compound & symmetry & system & theory & result \\
\hline
antifluorite Mg$_{2}$C & - & Mn on the Mg site, sublattice concentration 1/32 & r²SCAN & lattice constant a 5.416 Å; mean distance from the doped site to its 4 nearest neighbours 2.332 Å; change in volume per atom -0.339 % \\
TlNiGaF6 & P312 & - & HSE06 & lattice constant a 5.262 Å; lattice constant c 6.181 Å \\
β-Si3N4 & P63/m & Zn substituting for Si, 1 in 12 & r²SCAN & lattice constant a 7.653 Å; lattice constant c 2.933 Å; mean distance from the doped site to its 4 nearest neighbours 1.914 Å; change in volume per atom 2.994 % \\
MgZrRhZn & F-43m & Cd substituting for Mg, 1 in 8 & r²SCAN & lattice constant a 6.462 Å; mean distance from the doped site to its 8 nearest neighbours 2.840 Å; change in volume per atom 0.266 % \\